First-principles data

crystal & symmetry & system & functional & remark & result \\
\hline
N vacancy near the interface of SiO2 on Si3N4 (model 2) & - & 3-coordinated site (all Si) in amorphous Si₃N₄, 1.2 Å away from interface 2 & r2SCAN & one site in one model; the defect moves or rebonds away from this site; the same calculation in HSE06 missed its lab check & E(+1/-1) − EV, with EV of amorphous Si₃N₄ 1.49 eV \\
4H-SiC & - & Nb(Si), 4H polytype, charge -1, spin 1, on the quasi-cubic site of Si, about C3v symmetry, nucleus: C with 4 Si at 1.88 Å, 4.24 Å from the atom with the most spin, mean of 6 alike & PBEsol on HSE06 geometries & - & isotropic HFCC for ¹³C 7.48 MHz; b(¹³C) (where A∥ = a + 2b) 0.45 MHz; N↑ − N↓ in the atom's Voronoi cell 0.011 electrons \\
N/InP(110) with 1.4 N atoms nm⁻² adsorbed on the originally clean surface & - & 1.47 nm² supercell & r2SCAN+rVV10 & a rebuilt layer, which a real surface needn't reach; this coverage is unstable against its neighbours, or a lower structure was missed & broken back-bond count per simulation cell 3 \\
Ti & P6₃/mmc & K diffusing by the vacancy mechanism, on the Ti sublattice, in a pair with one Ti vacancy & optB86b-vdW on r2SCAN geometries & the same calculation in r2SCAN missed its lab check on differences between solutes; a structure wasn't relaxed in its final electronic state & intrinsic diffusion activation energy (equilibrium vacancies) 2.33 eV; diffusion activation energy at constant vacancy concentration 0.15 eV \\
h-BN (monolayer, free-standing), defect: Fe_N & - & - & r2SCAN+rVV10 & depends on the cell's size; a lower bound, as the guest's own compounds aren't counted; not checked against measurements & neutral defect formation energy (B-rich, Fe from bcc Fe) 6.35 eV; neutral defect formation energy (N-rich, Fe from bcc Fe) 9.04 eV \\
otherwise clean AlAs(001)-c(4×4)β & - & reaction CH3* → CH3(g) (desorption of a radical) at a surface As atom, a neighbouring As bears nothing, the dimer is the middle one of its block, 1.28 nm² cell & rev-vdW-DF2//r2SCAN+rVV10 & not checked against measurements & desorption energy, ΔE_des 1.38 eV \\
gaseous YBr & - & name: yttrium monobromide & binary-encounter-Bethe (BEB) theory on G0W0 levels//ωB97X-D3(BJ) & not checked against measurements & Maxwellian electron-impact ionization rate coefficient at Te = 2 eV 2.6e-15 m³/s; Maxwellian electron-impact ionization rate coefficient at Te = 3 eV 1.1e-14 m³/s; Maxwellian electron-impact ionization rate coefficient at Te = 5 eV 4e-14 m³/s; Maxwellian electron-impact ionization rate coefficient at Te = 10 eV 1.3e-13 m³/s \\
C & Fd3̄m & Si substituting for C at the Lomer dislocation, Burgers vector 1/2⟨110⟩, line along ⟨110⟩, glide plane (001), core structure: 5/7 ring, one defect per 10.1 Å of line & r2SCAN & the crystal between the cell's cores is strongly sheared & shortest interatomic distance from Si in the bulk crystal (charge state 0) 1.72 Å; Löwdin atomic charge on Si in the bulk (q = 0) 1.27 e; relaxation volume Ω_rel in the bulk for charge state 0 9.0 Å³ \\
an O vacancy with added H and F near the interface of nitrided SiO2 on the polar faces of 4H-SiC & - & 0.9 Å into the amorphous SiO2 from interface 1, the Si face, (0001), of 4H-SiC against nitrided SiO2 & HISS & one site in one model; the same calculation in HSE06 missed its lab check & ε(+2/0) − E_VBM, 4H-SiC 0.94 eV \\
reaction MoO2(acac)2* → MoO2(CH3C(O)CHC(CH2)O)(acac)* + H* on Mo(321) precovered with 5.4 CH3 per nm² & - & 1.67 nm² cell, acac: acetylacetonate & optB88-vdW//rev-vdW-DF2 & the same calculation in rev-vdW-DF2 missed its lab check on clean surfaces' barriers; a stray imaginary mode, so a lower structure may lie near; the layer rearranges into a higher form than its reference, and a lower one may exist; the search may have missed a lower arrangement of the layer; the clean surface was searched harder than the layer; it binds differently on the clean surface & change in transition-state energy from the clean surface, with both energies relative to the gas 2.22 eV \\
short-circuited Rh(111)/Hf₀.₅Zr₀.₅O₂(111)/Rh(111) capacitor with the film in the ferroelectric Pca2_1 phase & - & 6 cation planes thick, ordered alloy, fcc Rh strained to fit the film, abrupt single-domain model, polarization counted from cubic fluorite, with 1 O added for each outermost cation at its top interface, polarized away from the top interface, at the interface that the polarization points away from & r2SCAN+rVV10 & not checked against measurements; the film reconstructed here & interfacial separation (outermost film cations to first electrode plane) 3.50 Å; buckling Δz of the first electrode plane 0.28 Å; QTAIM charge per unit area on the closer half of the electrode 7.01 e/nm²; average atoms-in-molecules (AIM) charge q(O) of the film's outermost oxygen -1.02 e; max. height of film O above the film's terminating cation layer 2.40 Å \\
subsurface interstitial C under the TiN(100) surface & - & 1.4 C atoms/nm², most stable site 2.15 to 4.3 Å deep & RPBE on rescaled rev-vdW-DF2 geometries & the same calculation in rev-vdW-DF2 missed its lab check on pure metals; a host atom moved far off its site & C incorporation energy referenced to gaseous CH₄ minus 2 H₂ (negative means exothermic) 6.09 eV \\
perovskite SrHfO₃ with 1 Mg and 1 W both substituting for Hf per 8 formula units & - & lowest-energy configuration located, stress-free, space-group symmetry P1̄, apc ≤ bpc ≤ cpc, clamped single domain at 0 K & PBEsol & the same calculation in r2SCAN+rVV10 missed its lab check & lowest principal static dielectric constant 29.8; principal static dielectric constant ε2 (ε1 ≤ ε2 ≤ ε3) 37.7; static dielectric constant κ along the highest-permittivity principal axis 46.6 \\
amorphous oxide with a metal composition of In:Ga:Zn = 2:1:2 & - & O atom (neighbours In at 2.03 Å (which has 4 O), Zn at 2.05 Å (3 O), In at 2.13 Å (5 O), In at 2.29 Å (6 O); 2.96 Å from the defect) at an O vacancy with one H 2.2 Å away (charge -1; as H on metal; the missing O was bonded to 1 In and 3 Zn; the metals nearest to the vacant site are Zn at 1.5 Å, In at 1.9 Å, Zn at 2.4 Å, Zn at 2.5 Å and Zn at 3.7 Å) & r2SCAN & such values missed their lab check; a learned potential made the glass; metals trap two of the electrons, and in HSE06 such forms are almost never as stable as charge +1 & oxygen-17 quadrupolar coupling C_Q -2.42 MHz; η (EFG) 0.77 \\
SnS₂-supported PtSSe layer (S-Pt-Se bottom to top) in the registry halfway between AbC AcB and AbC BaC & - & stacking notation starts at the bottom, capitals mark anions, common in-plane lattice imposed on the layers & HSE06-D3(BJ) on r2SCAN+rVV10 geometries & not checked against measurements & ΔV (top vacuum − bottom vacuum) 690.0 mV \\
pre-reactive complex for gas-phase ligand exchange between GeH(CH₃)₃ and Al(CH₃)₃ to form Ge(CH₃)₄ and AlH(CH₃)₂ & - & singlet state & ωB97X-D3(BJ) & - & r(Al–H) for the bond made in the reaction 1.95 Å; Al-H MBO (bond formed on reaction) 0.17 \\
GaAs & F-43m & Te on As's site at the As core of the Frank partial of vacancy type, Burgers vector 1/3⟨111⟩, line along ⟨110⟩, fault plane (111), lowest core structure found, one defect per 16.0 Å of line & r2SCAN & not checked against measurements; includes the potential of a charged line, which depends on the cell & +1/-1 charge-state transition energy at the dislocation core, referenced to the bulk valence band edge 0.54 eV \\
surface reaction AlH(CH₃)Cl* → Al(CH₃)Cl* + H* over θ-CuAl₂(101) (Al/Cu termination) & - & - & optB88-vdW//rev-vdW-DF2 & the same calculation in rev-vdW-DF2 missed its lab check & activation energy (Ea) relative to the adsorbed reactant state 0.19 eV; ETS − E(gas-phase reactant) -1.26 eV \\
wet-etch scission of the Si-N bond in the silicon oxynitride cluster Si(OSiH₃)(NH₂)₂-NHSiH₃ by HF plus HCl & - & explicit solvation by 3 extra waters, 1 molar etchant in preassociated form, associative channel & ωB97M-V/C-PCM//B3LYP-D4 & this method missed its lab check; probably overstates the barrier, as another protonated group would leave first; ωB97M-V's Si-N barriers are far below those from measured etch rates & activation free energy at 25 °C (largest rise from the reactants or any earlier minimum) 35.7 kJ mol⁻¹; base-10 logarithm of the per-bond Eyring rate in s⁻¹ at 25 °C and a pre-associated etchant concentration of 1 mol L⁻¹ 6.5 \\
the aqueous cleavage of the Ge-N bond of GeF3-NHGe(OH)3 (a cluster model of the oxidised surface of a nitride of Ge) by HF2⁻ & - & 3 further explicit waters, etchant at 1 mol/L, associative path & ωB97M-V/C-PCM//B3LYP-D4 & this method missed its lab check; in ωB97M-V/SMD it lies below a neighboring minimum, so is no barrier from that side & Gibbs free energy of TS2 (3 H transfers) relative to the separated reactants at 25 °C -26.5 kJ mol⁻¹ \\
aqueous cleavage of the Ti-N bond of Ti(OOH)(OH)2-NHTi(OH)3 (a cluster model of titanium nitride in peroxide) by H3PO4 & - & 3 extra explicit H2O, [etchant] = 1 M, incoming ligand coordinates to the metal first & ωB97M-V/SMD//B3LYP-D4 & this method missed its lab check; includes the metal's uptake of water; the metal may hold too few waters; forms with a further bridge, which can be much lower, were left out & complexation free energy at 25 °C (reactant complex minus separated reactants) -45.3 kJ mol⁻¹; Gibbs free energy of the first transition state (Ti-O bond formation) relative to the separated reactants at 25 °C -15.5 kJ mol⁻¹; Gibbs energy with respect to the infinitely separated reactants of the intermediate with the bond intact and a new group other than water coordinated to the metal at 25 °C -49.8 kJ mol⁻¹; ΔG(TS2, Ti–N cleavage + H transfer) vs. separated reactants at 25 °C -18.6 kJ mol⁻¹; Gibbs free energy of the product complex relative to the separated reactants at 25 °C -133.3 kJ mol⁻¹ \\
Ta₂N & P3̄m1 & unsupported (0001) film with a thickness of 2.45 nm, made, slab of 15 atomic layers cleaved to leave Ta 1.26 Å above the underlying N plane on each face & RPBE on rescaled r2SCAN geometries & this method missed its lab check on elements' work functions & work function 4.76 eV \\
GaAs (F-43m) with Hf on 1.56% of the Ga sites (3.4×10²⁰ cm⁻³) & - & periodic array of neutral dopants, at the undoped r2SCAN lattice, no spin-orbit coupling & r2SCAN & not checked against measurements; dopant states pin the Fermi level, so the carrier count is an estimate & centroid of the majority-spin Hf d resonance in the conduction band, measured from the valence band maximum 1.36 eV; onset of the majority-spin Hf d-derived states in the conduction band above the VBM 1.22 eV; E_top − E_VBM of the majority-spin Hf d resonance in the conduction band 1.47 eV; filling of the majority-spin Hf d level in the conduction band 41 %; Hf site-projected fraction of the majority-channel Hf d-like CB states 60 % \\
Os & P6₃/mmc & Cr diffusing by the vacancy mechanism, on the Os sublattice, in a pair with one Os vacancy & PBEsol on r2SCAN geometries & the same calculation in r2SCAN missed its lab check on differences between solutes & intrinsic diffusion activation energy (equilibrium vacancies) 6.57 eV; diffusion activation energy at constant vacancy concentration 3.09 eV \\
subsurface H_i beneath Si/Ti-terminated Ti₅Si₃(0001) & - & 2.1 H/nm², most stable site at a depth of 2.15–4.3 Å & rev-vdW-DF2 & this method missed its lab check on pure metals & absorption energy per H atom with respect to H₂ gas (negative when exothermic) -0.61 eV; energy difference ΔE with respect to H at the surface adsorption site 0.74 eV \\
one Cd atom on free-standing monolayer 1H-MoTe2 with two Te vacancies, one in each face and as close as they can be & - & - & r2SCAN+rVV10 & this method missed its lab check; at its deepest site the atom has taken the place of one Mo, which it pushed off & binding energy at the most stable site, relative to the free atom (positive = bound) 0.83 eV; energy relative to bulk Cd at its deepest site 0.50 eV; ΔE at the most stable site, relative to an adatom on the defect-free sheet -0.58 eV \\
a-SiO₂ surface with an areal OH density of 4.1 × 10¹⁴ cm⁻² & - & reaction O-H* + O-Pd(acac)* → (O)2Pd* + Hacac (later ligand exchange; following O-H* + Pd(acac)2 → O-Pd(acac)* + Hacac; the grafted Pd is bonded to one O and one OH of the surface), cell area 1.45 nm² & transition-state theory on HSE06-D3(BJ)//r2SCAN+rVV10 & r2SCAN+rVV10 missed its lab check on barriers; may be largely strain; one patch of a glass that a learned potential made; the products lie above the transition state & log10 k_forward in s⁻¹ out of the initial state at 100 °C -0.4; log10 k_forward in s⁻¹ out of the initial state at 200 °C 2.4; log10 k_forward in s⁻¹ out of the initial state at 300 °C 4.2; log10 k_forward in s⁻¹ out of the initial state at 400 °C 5.5 \\
NaCl & Fm3̄m & under uniaxial tension along [100], all other stress components relaxed & r2SCAN & - & lateral strain ε_lat parallel to [010] at 9.4% axial extension -1.2 %; lateral strain ε_lat parallel to [010] at 10% axial extension -1.3 % \\
amorphous oxide with a metal composition of In:Ga:Zn = 5:1:6 & - & In atom (neighbours O at 2.02, 2.05, 2.06, 2.22 and 2.30 Å; nearest metal Zn at 2.84 Å; 3.43 Å from the defect) at an O vacancy (charge +2; the missing O was bonded to 2 In and 2 Zn; nearest metals In at 2.2 Å, Zn at 2.5 Å, Zn at 2.5 Å, Zn at 2.9 Å and Zn at 3.2 Å) & r2SCAN & such values missed their lab check, which had only other elements; a learned potential made the glass; includes a lasting rearrangement of the glass & C_Q(¹¹⁵In) 253 MHz; η (EFG) 0.38 \\
the gas-phase ligand exchange RuH(O)F3 + BH3 → RuH2(O)F2 + BH2F & - & - & ωB97M-V//ωB97X-D3(BJ) & not checked against measurements; a species has a lower, rearranged form & Δ‡H at 298 K (singlet PES, referenced to separated reactants) -13.0 kJ mol⁻¹ \\
amorphous In-Zn-O with In:Zn = 1:3 & - & In atom (bonded to 6 O at 2.14 to 2.32 Å), pristine structure from quench run 7 & HSE06 on r2SCAN geometries & such values missed their lab check, which had only other elements; a learned potential made the glass & C_Q(¹¹⁵In) 91 MHz \\
α-quartz GeO₂ & - & (Si(Ge) + Al(Ge)) complex, charge 0, spin 1/2, about C1 symmetry, nucleus: Ge with 4 O at 1.73 to 1.75 Å, 3.72 Å from the atom with the most spin & HSE06 & HSE06, which gave the structure, may spread the hole too far; the isotropic part lacks core polarization & ⁷³Ge Fermi contact hyperfine interaction 0.70 MHz; ⁷³Ge dipolar hyperfine constant T (A∥ = a_iso + 2T) -0.05 MHz \\